Simulation summary

Crystal  System  Method  Remark  Result
TiSi<sub>2</sub>(C54)(001), rearranged from the bare surface, at 7.7 adsorbed N per nm²  in-plane supercell area: 1.57 nm2  r²SCAN+rVV10  a rebuilt layer, which a real surface needn't reach  pre-modification mean Bader charge of surface Ti that becomes bonded to 1 added N 1.27 e; mean atoms-in-molecules (AIM) Bader charge after the modification for surface Ti having 1 added N in its coordination shell 1.31 e; pre-modification mean length of intact back-bonds to Si and Ti at surface Ti sites that receive 1 added N 2.667 Å; average intact back-bond distance to Si and Ti on the modified surface, for surface Ti coordinated by 1 added N 2.696 Å
AlN(0001) with 75% of the surface Al atoms terminated by OH and 25% by H<sub>2</sub>O, after adsorption of 4.0 HF/nm²  in-plane supercell area: 1.00 nm2  r²SCAN+rVV10  a rebuilt layer, which a real surface needn't reach; the polar slab has an unscreened field; the starting surface has a lower form  pre-modification mean Bader charge of surface Al that becomes bonded to 1 added F 2.52 e; mean atoms-in-molecules (AIM) Bader charge after the modification for surface Al having 1 added F in its coordination shell 2.53 e; average initial length of the Al–N back bonds left unbroken by the modification, for surface Al atoms that bond to 1 added F 1.895 Å; average length of the unbroken Al–N back bonds after surface modification, for surface Al atoms with 1 added F attached 1.876 Å
a rearranged form of amorphous SiO2 with free OH, after adsorbing 0.7 HF per nm²  1.45 nm² cell  r²SCAN+rVV10  a rebuilt layer, which a real surface needn't reach; one patch of a glass that a learned potential made  pre-modification mean Bader charge of surface Si that becomes bonded to 1 added F 3.35 e; mean atoms-in-molecules (AIM) Bader charge after the modification for surface Si having 1 added F in its coordination shell 3.36 e; average initial length of the Si–O back bonds left unbroken by the modification, for surface Si atoms that bond to 1 added F 1.624 Å; average length of the unbroken Si–O back bonds after surface modification, for surface Si atoms with 1 added F attached 1.616 Å
TiO<sub>2</sub>-terminated (001) surface of tetragonal SrTiO<sub>3</sub>, bare before adsorbing 14.9 HF per nm²  in-plane supercell area: 1.21 nm2  r²SCAN+rVV10  a rebuilt layer, which a real surface needn't reach  pre-modification mean Bader charge of surface Ti that becomes bonded to 2 added F 2.29 e; mean atoms-in-molecules (AIM) Bader charge after the modification for surface Ti having 2 added F in its coordination shell 2.38 e; average initial length of the Ti–O back bonds left unbroken by the modification, for surface Ti atoms that bond to 2 added F 1.924 Å; average length of the unbroken Ti–O back bonds after surface modification, for surface Ti atoms with 2 added F attached 1.922 Å